With HISS, we obtain for Li4CuSi [P4/mmm] a D(E) averaged from about 0.2 eV below to about 0.2 eV above EF of 0.214 states/eV per atom.
Calculations on SbAlNP [P222₁] (constrained to the GaAlNP lattice) with WC yield a D(E) averaged from about 0.2 eV below to about 0.2 eV above EF of 0.169 states/eV per atom.
Calculations on TiMoC [Cm] with GGA-PBEsol yield a D(E) averaged from about 0.2 eV below to about 0.2 eV above EF of 0.495 states/eV per atom, a Hill shear modulus of 128.7 GPa, a Hill-averaged Young's modulus of 330.5 GPa, a Voigt-Reuss-Hill Poisson ratio ν_VRH of 0.284, a polycrystalline longitudinal sound velocity of 7.799 km s⁻¹ and a transverse elastic wave velocity in the polycrystal of 4.282 km s⁻¹.
Calculations on TaMoZn4 [F-43m] (on the lattice of ZrMoZn4) with AM05 yield a D(E) averaged from about 0.2 eV below to about 0.2 eV above EF of 0.452 states/eV per atom.